Calculated properties

compound	space group	system	theory	remark	enthalpy of solution from the pure element [eV]
C54 TiGe2	Fddd	dilute solid solution of yttrium	r2SCAN	it replaces Ti; with a chemical potential of -1.33 eV for the replaced atom	-0.53
Ni2Ta9S6	P-62m	dilute O solute on S's site	r2SCAN	with a chemical potential of -2.06 eV for the replaced atom	-3.53
BaIn4	I4/mmm	dilute Al solute	r2SCAN	it replaces In; with a chemical potential of -0.3 eV for the replaced atom	0.02
famatinite Cu3SbS4	-	dilute solid solution of aluminum	r2SCAN	it replaces Sb; with a chemical potential of -0.85 eV for the replaced atom	-3.59
CsCl-type RhAl	-	dilute solid solution of tellurium	r2SCAN	it replaces Al; with a chemical potential of -2.33 eV for the replaced atom	2.60
orthorhombic Mn3Pd5	Cmmm	dilute solid solution of tin	r2SCAN	it replaces Mn; with a chemical potential of -0.88 eV for the replaced atom	-1.35
B20 CoSi	P213	dilute Fe solute	r2SCAN	it replaces Co; with a chemical potential of -0.71 eV for the replaced atom	-0.27
hexagonal CoRu7	P-6m2	dilute solid solution of phosphorus	r2SCAN	it replaces Ru; with a chemical potential of 0.0 eV for the replaced atom	-0.04
Nb4AlC3 MAX phase	-	dilute solid solution of tantalum	r2SCAN	it replaces Nb; with a chemical potential of -0.44 eV for the replaced atom	-0.56
tetragonal La3In4Ge	I4/mcm	dilute B substitutional on Ge	r2SCAN	with a chemical potential of -0.89 eV for the replaced atom	2.04
L10 MnIr	P4/mmm	dilute solid solution of copper	r2SCAN	it replaces Ir; with a chemical potential of -0.66 eV for the replaced atom	0.02
SrRuO3	I4/mcm	dilute Te solute	r2SCAN	it replaces Ru; with a chemical potential of -1.12 eV for the replaced atom	0.02